Calculated properties

compound & space group & system & method & remark & result \\
\hline
HfSiO4 & I4_1/amd, tetragonal & Al_Hf defect & r²SCAN with HSE06 band edges & - & FWHM at room temperature of the luminescence from electron capture by a centre of charge 0 0.74 eV \\
LiBaAs & P-6m2, hexagonal & V_Li defect, growth conditions most conducive to defect formation & r²SCAN+rVV10 with HSE06 band edges & further charges may be stable & E_form (E_F at midgap) 0.64 eV \\
Y2Co7 & R-3m, rhombohedral & (0001) surface, outermost layer a half-occupied layer of Co, subsurface Y & r2SCAN & - & electron work function 2.79 eV \\
Ti3Te4 & C2/m, monoclinic & silicon dissolved at low concentration & r²SCAN+rVV10 & it replaces Te; with a chemical potential of -1.14 eV for the replaced atom & solution enthalpy referenced to the pure solute element 0.57 eV \\
LaAs2 & P2_1/c, monoclinic & small electron polaron & r²SCAN+rVV10 & no self-trapped carrier was found & trapping energy 0.00 eV \\
Ba6Se5S & C2/m & - & r²SCAN+rVV10 & - & convex hull distance ΔE_hull 3 meV atom⁻¹; E_coh 4.90 eV per atom; calculated density 4.88 g/cm3 \\
monoclinic HfO2 & P21/c & S on O's site next to S on O's site & HSE06 & the host may rearrange around S_O–S_O(+8); S_O–S_O(+8) may not be converged; S_O–S_O(+6) may not be converged; the host may rearrange around S_O–S_O(+6); a level of S_O–S_O may be missing & ε(8+/6+) − E_v 0.71 eV; E_c − ε(8+/6+) 4.98 eV \\
La2Ni5C3 & P4/mbm, tetragonal & (100) surface, outermost layer Ni, subsurface La & r2SCAN & - & direction-averaged surface stress (tensile positive) 2.0 N/m \\